{"formula": "ZnGaInO4", "sg": "P2/m", "case": "point defect F_O, Ga and Zn ordered in rows, charge +1, on the O site with 1 Zn at 1.98 Å and 3 In at 2.15 to 2.17 Å, atom: O with 1 Zn at 2.02 Å and 3 In at 2.13 to 2.19 Å, 2.8 Å from the defect", "xc": "HSE06 ΔSCF on r2SCAN geometries", "remark": "such values missed their lab check", "ΔEB(O 1s) relative to the same site in the perfect lattice [eV]": 0.60, "O 1s XPS chemical shift vs. the mean of all oxygen sites in the defect-free crystal [eV]": 0.36}